Simulation summary

ZnCo5Al3Si6 (C2/m), close pair
functional: HSE06
remark: doubtful: it includes the strain energy of another functional's geometry
pairwise interaction energy ΔE_int (positive = repulsive): 1.391 eV

CoCu3 (C2/m)
functional: MACE-MPA-0 (machine-learned potential)
formation energy: 0.12 eV per atom

Ta6CoC3S6 (C2/m), neutral Ta vacancy (6-fold site), 32-atom cell
functional: HSE12
cell spin magnetic moment: 5.224 μ_B
highest spin moment of any atom: 2.552 μ_B

orthorhombic IrPZr (Pnma), (100) surface plane, 9.7 Å film
functional: HSE06
remark: doubtful: it includes the strain energy of another functional's geometry
E_surf: 2.60 J m-2